Computed values

[ωB97X-D3(BJ)] gaseous La(NH2), name: amidolanthanum: distance between the lanthanum and nitrogen atoms = 2.213 Å
[ωB97X-D3(BJ)] gaseous La(iPr-fmd)⁻, doublet, anion of: (N,N'-diisopropylformamidinato)lanthanum: central atom–ligand distance d(La–N) = 2.537 Å, N-La-N bond angle = 53 degrees